Computed values

r2SCAN predicts that Al1 Be1 N4 P1 Zn1 (space group Pc) has a K<sub>0</sub> of 213 GPa.
r2SCAN predicts that La1 O6 Sb1 Ti1 (space group P2/m) has a V/N of 13.6 Å3/atom.
r2SCAN+U ΔSCF, scaled to measurement gives Ba4HfO6 (space group R-3c) an estimated lowest 4f→5d absorption energy of Ce³⁺ of 2.28 eV.
r2SCAN gives O6 Re1 Tc1 (space group Fm-3m) a K<sub>0</sub> of 249 GPa.
HSE06 predicts that B1 Be2 Li1 O4 (space group I-42m) has a theoretical minimum direct band gap of 8.72 eV, a density ρ of 3.00 g cm⁻³ and an energy relative to competing phases of 36 meV atom⁻¹.
HSE06 predicts that As2 Mn3 O8 (space group P4<sub>3</sub>32) has a theoretical minimum direct band gap of 3.06 eV, a density ρ of 4.77 g cm⁻³ and an energy relative to competing phases of 33 meV atom⁻¹.
the study of adsorption in HSE06+D4 (starting from r2SCAN's structures) gives the (001) face of Cu1 Hf2 Li1 N2 Se2 (space group P2/m) (slab: large) a HSE06-D4 adsorption energy of CO of -0.89 eV.
HSE06 gives Ca1 F4 Sr1 (space group P4/mmm) a theoretical minimum direct band gap of 9.09 eV.
r2SCAN+U gives As1 Ca1 Cr4 Li1 Mg4 O24 Si5 (space group C2) a density ρ of 3.91 g cm⁻³ and an energy relative to competing phases of 49 meV atom⁻¹.
HSE06 gives Cl6 Ga3 Sb1 (space group P2<sub>1</sub>) a theoretical bandgap energy of 3.95 eV.
r2SCAN+rVV10 predicts that Au1 B1 O3 (space group P2<sub>1</sub>/m) has a shear modulus G of 30 GPa and a tensile modulus of 77 GPa.
r2SCAN predicts that Br4 Li2 Sr1 (space group Cmc2<sub>1</sub>) has a ΔH<sub>f</sub> of -2.02 eV/atom.